Computed values

* α-dimanganese trioxide in Ia3̄, neutral hydrogen at an interstitial site, supercell of 40 atoms, under oxygen-rich conditions: HSE06 (remark: doubtful: it includes the strain energy of another functional's geometry) formation energy E_f 1.76 eV
* monoclinic HfPbTl₂S₄ in C2/c, neutral lead antisite on the thallium site, 32-atom cell, chemical potentials of the pure elements: MACE-MPA-0 (machine-learned potential) formation energy E_f 0.59 eV
* ScCu2O4 in I41/a, neutral Cu vacancy, 28-atom cell, from the pure elements: PBEsol (remark: doubtful) formation energy E_f 2.10 eV
* hexagonal PdVS₂ in P6̄m2, neutral sulfur vacancy, 36-atom cell, chemical potentials of the pure elements: PBEsol formation energy E_f 3.19 eV
* Pt2GeSi2 in P-1, neutral Si vacancy (4-fold site), 30-atom cell, from the pure elements: HSE06 (remark: doubtful: it includes the strain energy of another functional's geometry) formation energy E_f 2.03 eV
* hexagonal Rh₆BaGe₄ in P6̄m2, neutral nitrogen at an interstitial site, 33-atom cell, chemical potentials of the pure elements: PBEsol formation energy E_f 1.96 eV
* La6IrTe2 in P31m, neutral Te vacancy, 27-atom cell, from the pure elements: r²SCAN formation energy E_f 4.61 eV
* rhombohedral SnAu₂Mg₄ in R3̄m, neutral tin vacancy, 28-atom cell, chemical potentials of the pure elements: HSE06 (remark: doubtful: it includes the strain energy of another functional's geometry) formation energy E_f 0.23 eV
* monoclinic TiSrF₅ in C2/c, neutral interstitial fluorine, 28-atom cell, chemical potentials of the pure elements: mBEEF (remark: doubtful: it includes the strain energy of another functional's geometry) formation energy E_f -3.35 eV
* D019 trinickel aluminide, neutral aluminum vacancy, supercell of 24 atoms, under nickel-rich conditions: SevenNet-l3i5 (machine-learned potential) formation energy E_f 1.65 eV
* trigonal ordered Hf₀.₂Ti₀.₈S₂ in P3̄m1, neutral sulfur vacancy (site 2 of 5), 60-atom cell, chemical potentials of the pure elements: rVV10 formation energy E_f 2.73 eV
* tetragonal Be₄NaAs₃ in P4/mmm, neutral beryllium vacancy, 64-atom cell, chemical potentials of the pure elements: PET-OMat-S (machine-learned potential) formation energy E_f 0.50 eV